{"compound": "Li3TaSe2Te2", "space_group": "F-43m", "method": "MACE-MPA-0 (machine-learned potential)", "polycrystalline shear modulus in the Voigt-Reuss-Hill approximation [GPa]": 6.87, "modulus of elasticity (Hill average) [GPa]": 17.83, "highest phonon frequency at q = 0 for the cell used in the calculation [1/cm]": 374.0, "ΔE vs. Cmm2 order [meV per atom]": 1.354}
{"compound": "Ta2S5", "space_group": "I4/mmm", "method": "PET-OMAD-S (machine-learned potential)", "polycrystalline shear modulus in the Voigt-Reuss-Hill approximation [GPa]": 21.98, "modulus of elasticity (Hill average) [GPa]": 59.00, "elastic constant C11 [GPa]": 125.5, "elastic constant C12 [GPa]": 81.24, "elastic constant C13 [GPa]": 45.71, "elastic constant C33 [GPa]": 53.50}
{"compound": "rock-salt GeC", "space_group": "Fm-3m", "method": "CHGNet 0.3.0 (machine-learned potential)", "polycrystalline shear modulus in the Voigt-Reuss-Hill approximation [GPa]": 91.72, "modulus of elasticity (Hill average) [GPa]": 248.6, "elastic constant C11 [GPa]": 358.4, "elastic constant C12 [GPa]": 249.4, "elastic constant C44 [GPa]": 130.0, "Poisson's ratio (Voigt–Reuss–Hill average)": 0.355}
{"compound": "ZnCdO2", "space_group": "P4/mmm", "method": "DFT (PBEsol)", "polycrystalline shear modulus in the Voigt-Reuss-Hill approximation [GPa]": 54.74, "modulus of elasticity (Hill average) [GPa]": 147.5, "elastic constant C11 [GPa]": 234.1, "elastic constant C12 [GPa]": 119.3, "elastic constant C13 [GPa]": 126.9, "elastic constant C33 [GPa]": 234.3}
{"compound": "ordered Al0.25In0.75N", "space_group": "Pm-3m", "method": "DFT (LDA)", "polycrystalline shear modulus in the Voigt-Reuss-Hill approximation [GPa]": 123.8, "modulus of elasticity (Hill average) [GPa]": 308.9, "elastic constant C11 [GPa]": 326.9, "elastic constant C12 [GPa]": 142.2, "elastic constant C44 [GPa]": 150.7}
{"compound": "Ti2CuNiAl8", "space_group": "P4/mmm", "method": "SevenNet-l3i5 (machine-learned potential)", "polycrystalline shear modulus in the Voigt-Reuss-Hill approximation [GPa]": 43.57, "modulus of elasticity (Hill average) [GPa]": 113.7, "elastic constant C11 [GPa]": 117.2, "elastic constant C12 [GPa]": 80.18, "elastic constant C13 [GPa]": 74.17, "elastic constant C33 [GPa]": 203.0}
{"compound": "indium(II) telluride (InTe)", "space_group": "P63/mmc", "system": "using the InSe cell parameters", "method": "PBE+D3(BJ)", "remark": "doubtful", "polycrystalline shear modulus in the Voigt-Reuss-Hill approximation [GPa]": 16.78, "modulus of elasticity (Hill average) [GPa]": 45.91, "elastic constant C11 [GPa]": 74.99, "elastic constant C12 [GPa]": 48.48, "elastic constant C13 [GPa]": 40.35, "elastic constant C33 [GPa]": 119.9}
{"compound": "PbGe2S3", "space_group": "P-3m1", "method": "DFT (PBE)", "polycrystalline shear modulus in the Voigt-Reuss-Hill approximation [GPa]": 40.61, "modulus of elasticity (Hill average) [GPa]": 99.02, "elastic constant C11 [GPa]": 107.4, "elastic constant C12 [GPa]": 24.22, "elastic constant C13 [GPa]": 41.24, "elastic constant C33 [GPa]": 101.3}
{"compound": "Li2Pd3SN8", "space_group": "R-3m", "method": "MACE-MPA-0 (machine-learned potential)", "polycrystalline shear modulus in the Voigt-Reuss-Hill approximation [GPa]": 29.76, "modulus of elasticity (Hill average) [GPa]": 80.89, "elastic constant C11 [GPa]": 133.0, "elastic constant C12 [GPa]": 81.31, "elastic constant C13 [GPa]": 62.43, "elastic constant C33 [GPa]": 184.4}
{"compound": "HfWS8", "space_group": "P422", "method": "MACE-MPA-0 (machine-learned potential)", "polycrystalline shear modulus in the Voigt-Reuss-Hill approximation [GPa]": 39.45, "modulus of elasticity (Hill average) [GPa]": 94.32, "elastic constant C11 [GPa]": 126.5, "elastic constant C12 [GPa]": 33.04, "elastic constant C13 [GPa]": -0.57, "elastic constant C33 [GPa]": 148.1}
{"compound": "ordered Cd0.75Hg0.25Te0.5Se0.5", "space_group": "Pm", "method": "Stillinger-Weber (force field)", "polycrystalline shear modulus in the Voigt-Reuss-Hill approximation [GPa]": 22.29, "modulus of elasticity (Hill average) [GPa]": 57.78}
{"compound": "Sc3YAlN5", "space_group": "R3m", "method": "MACE-MPA-0 (machine-learned potential)", "polycrystalline shear modulus in the Voigt-Reuss-Hill approximation [GPa]": 131.6, "modulus of elasticity (Hill average) [GPa]": 321.2, "elastic constant C11 [GPa]": 369.6, "elastic constant C12 [GPa]": 113.9, "elastic constant C13 [GPa]": 84.77, "elastic constant C33 [GPa]": 419.0}
{"compound": "ordered Mg0.25Cd0.25Zn0.5S", "space_group": "P3m1", "method": "PET-OMAD-S (machine-learned potential)", "polycrystalline shear modulus in the Voigt-Reuss-Hill approximation [GPa]": 23.17, "modulus of elasticity (Hill average) [GPa]": 62.15, "elastic constant C11 [GPa]": 96.06, "elastic constant C12 [GPa]": 51.14, "elastic constant C13 [GPa]": 44.33, "elastic constant C33 [GPa]": 116.0}
{"compound": "TaWO5", "space_group": "Amm2", "method": "CHGNet 0.3.0 (machine-learned potential)", "polycrystalline shear modulus in the Voigt-Reuss-Hill approximation [GPa]": 48.80, "modulus of elasticity (Hill average) [GPa]": 133.4, "Poisson's ratio (Voigt–Reuss–Hill average)": 0.366, "longitudinal acoustic velocity (polycrystalline average) [km s⁻¹]": 5.577, "v_t (polycrystal) [km s⁻¹]": 2.560, "Debye temperature from elastic constants [K]": 354.9}
{"compound": "Cr3TiSi4", "space_group": "R3", "method": "MACE-MPA-0 (machine-learned potential)", "polycrystalline shear modulus in the Voigt-Reuss-Hill approximation [GPa]": 83.75, "modulus of elasticity (Hill average) [GPa]": 217.7, "elastic constant C11 [GPa]": 281.9, "elastic constant C12 [GPa]": 122.3, "elastic constant C13 [GPa]": 126.0, "elastic constant C33 [GPa]": 324.3}
{"compound": "Hg2AsCl", "space_group": "R3m", "method": "SevenNet-0 (machine-learned potential)", "polycrystalline shear modulus in the Voigt-Reuss-Hill approximation [GPa]": 5.03, "modulus of elasticity (Hill average) [GPa]": 14.22, "elastic constant C11 [GPa]": 48.60, "elastic constant C12 [GPa]": 42.20, "elastic constant C13 [GPa]": 12.28, "elastic constant C33 [GPa]": 33.84}
{"compound": "cesium hexaiodostannate(IV) double perovskite", "method": "MACE-MPA-0 (machine-learned potential)", "polycrystalline shear modulus in the Voigt-Reuss-Hill approximation [GPa]": 3.32, "modulus of elasticity (Hill average) [GPa]": 8.88, "elastic constant C11 [GPa]": 11.88, "elastic constant C12 [GPa]": 7.67, "elastic constant C44 [GPa]": 4.51}
{"compound": "wurtzite aluminium arsenide", "space_group": "P63mc", "method": "DFT (LDA)", "polycrystalline shear modulus in the Voigt-Reuss-Hill approximation [GPa]": 39.67, "modulus of elasticity (Hill average) [GPa]": 101.3, "elastic constant C11 [GPa]": 134.6, "elastic constant C12 [GPa]": 53.17, "elastic constant C13 [GPa]": 38.37, "lab value": "AlAs (F-43m): shear modulus = 42.4 GPa, Young's modulus = 116 GPa"}
{"compound": "Pt2GeSi", "space_group": "P21/m", "method": "MACE-MPA-0 (machine-learned potential)", "polycrystalline shear modulus in the Voigt-Reuss-Hill approximation [GPa]": 56.28, "modulus of elasticity (Hill average) [GPa]": 152.2}
{"compound": "ordered AlAs0.5P0.5", "space_group": "P3m1", "method": "DFT (LDA)", "polycrystalline shear modulus in the Voigt-Reuss-Hill approximation [GPa]": 44.34, "modulus of elasticity (Hill average) [GPa]": 112.5, "elastic constant C11 [GPa]": 146.9, "elastic constant C12 [GPa]": 55.10, "elastic constant C13 [GPa]": 39.80}
{"compound": "Hf3InN4", "space_group": "Pm-3m", "method": "DFT (r2SCAN)", "polycrystalline shear modulus in the Voigt-Reuss-Hill approximation [GPa]": 126.8, "modulus of elasticity (Hill average) [GPa]": 323.8, "elastic constant C11 [GPa]": 482.5, "elastic constant C12 [GPa]": 121.1, "elastic constant C44 [GPa]": 99.72, "Poisson's ratio (Voigt–Reuss–Hill average)": 0.277}
{"compound": "ordered Zr0.5Ti0.5CoP", "space_group": "P-4m2", "method": "PET-OMat-S+D3(BJ) (machine-learned potential)", "polycrystalline shear modulus in the Voigt-Reuss-Hill approximation [GPa]": 104.5, "modulus of elasticity (Hill average) [GPa]": 264.4, "elastic constant C11 [GPa]": 329.2, "elastic constant C12 [GPa]": 117.7, "elastic constant C13 [GPa]": 113.9, "elastic constant C33 [GPa]": 335.2}
{"compound": "In3Sn", "space_group": "Cm", "method": "MACE-MPA-0 (machine-learned potential)", "remark": "doubtful: it relaxed to a cell whose proportions differ from the given one's by over 8%", "polycrystalline shear modulus in the Voigt-Reuss-Hill approximation [GPa]": 4.86, "modulus of elasticity (Hill average) [GPa]": 13.87}
{"compound": "CoPdNi2Ge4", "space_group": "Pm", "method": "MACE-MPA-0 (machine-learned potential)", "polycrystalline shear modulus in the Voigt-Reuss-Hill approximation [GPa]": 53.09, "modulus of elasticity (Hill average) [GPa]": 139.6, "Poisson's ratio (Voigt–Reuss–Hill average)": 0.315, "longitudinal acoustic velocity (polycrystalline average) [km s⁻¹]": 4.851, "v_t (polycrystal) [km s⁻¹]": 2.522, "Debye temperature from elastic constants [K]": 346.5}